First-principles data

| compound | space group | system | functional | remark | result |
|---|---|---|---|---|---|
| Pt2Tl3 | P-3m1 | - | AM05 | - | energy of formation 0.02 eV/atom |
| MgSc2Rh | P4/mmm | cell parameters taken from MgSc2Co | mBEEF | - | density of states within about 0.2 eV of the Fermi level 0.691 states/eV per atom |
| HfTiBr6 | Fm-3m | - | r²SCAN | not the ground state | elastic constant C44 12.86 GPa; largest spin moment on one atom 1.545 μB; Poisson's ratio (Hill average) 0.253; longitudinal speed of sound in a polycrystal 3.880 km/s; transverse speed of sound in a polycrystal 2.231 km/s; elastic Debye temperature 223.2 K |
| Co2Ni3 | I4/mmm | - | MN15-L | - | density of states within about 0.2 eV of the Fermi level 0.815 states/eV per atom; spin polarisation near the Fermi level -70.42 %; largest spin moment on one atom 2.050 μB |
| Ga3Se2S | P3m1 | -1.5% equibiaxial strain in (0001) | DD-RSH-CAM | - | calculated band gap 2.41 eV |
| SnP4S7 | P-3m1 | - | vdW-DF-cx | - | volume 18.5 Å³/atom |
| ZnAl4As4Se | R3m | - | PBEsol | - | hole mass (harmonic mean over directions) 0.283 m_e; shear modulus (Hill average) 37.25 GPa; Young's modulus (Hill average) 94.97 GPa; elastic constant C11 127.5 GPa; elastic constant C12 45.50 GPa |
| HfTiAsSb | P63mc | - | PBEsol | - | energy of formation -0.67 eV/atom |
| BiMnO3 | C2/c | ferromagnetic (100) planes stacked antiferromagnetically | PBEsol | - | volume 11.8 Å³/atom |
| 3R-TaS2 | R3m | +1% biaxial strain in the (0001) plane | HSE12s | - | density of states within about 0.2 eV of the Fermi level 0.575 states/eV per atom |
| Sc3Cu2Si4 | C2/m | - | optB86b-vdW | - | density of states within about 0.2 eV of the Fermi level 0.314 states/eV per atom |
| Fe2Co3PtNi2 | Cmmm | - | MS0 | - | density of states within about 0.2 eV of the Fermi level 0.427 states/eV per atom; spin polarisation near the Fermi level -31.72 %; largest spin moment on one atom 2.988 μB |